First-principles data

The etch step (*N)2(*NH)Si(CF3) + HF(g) + H2O(g) → (*N)2SiF(CF3) + *NH2 + H2O(g) (HF breaking the Si-N back bond (to *NH), with H2O as the proton's relay) on β-Si₃N₄(0001) surface with 6.0 NH₂ groups and 6.0 NH groups per nm² (lateral cell size: 1.50 nm²) was studied in rev-vdW-DF2//r2SCAN+rVV10 (remark: not checked against measurements; a proton is already shared or passed in the adsorbed state), where its combined adsorption energy E_ads of both molecules in the pre-reaction complex (negative if favourable) equals -1.40 eV.
The etch step (*Si)(*SiH)2SiH + H2O(g) + NH3(g) → (*Si)(*SiH)2Si(OH) + H2(g) + NH3(g) (H2O replacing H, with NH3 as the proton's relay) on H/Si(110) at a coverage of one H on every top-layer Si atom (lateral cell size: 1.25 nm²) was studied in HSE06-D3(BJ)//r2SCAN+rVV10 with a CCSD(T) cluster correction (remark: not checked against measurements), where its combined adsorption energy E_ads of both molecules in the pre-reaction complex (negative if favourable) equals -0.51 eV, its ΔE (separated reactants → separated products) equals -0.54 eV, its reaction energy before product desorption (relative to isolated reactants) equals -0.63 eV and its combined desorption energy of the two volatile products equals 0.09 eV.
The etch step (*O)2(*S)SiF + HF(g) + NH3(g) → (*O)2SiF2 + *SH + NH3(g) (HF breaking the Si-S back bond, with NH3 as the proton's relay; S in place of one of the site's O neighbours) on α-cristobalite SiO₂ cut along the (101) plane and hydroxylated to 4.9 Q³ Si–OH groups per nm² (lateral cell size: 1.63 nm²) was studied in r2SCAN+rVV10 (remark: not checked against measurements; a proton is already shared or passed in the adsorbed state), where its combined adsorption energy E_ads of both molecules in the pre-reaction complex (negative if favourable) equals -1.78 eV.
The etch step (*Ge)2(*GeH)Si(OH) + HF(g) + HF(g) → (*Ge)2(*GeH)SiF + HF(g) + H2O(g) (HF replacing OH, with a second HF as the proton's relay) on Si0.5Ge0.5(100), with OH on each dimer's Si and H on its Ge, on alternate sides of the row (at the Si that starts bonded to O at 1.66, Ge at 2.39, Ge at 2.39 and Ge at 2.46 Å, whose 1.66 Å bond breaks, 1.22 nm² cell) was studied in rev-vdW-DF2//r2SCAN+rVV10 (remark: not checked against measurements; one random arrangement of the alloy), where its combined adsorption energy E_ads of both molecules in the pre-reaction complex (negative if favourable) equals -1.35 eV.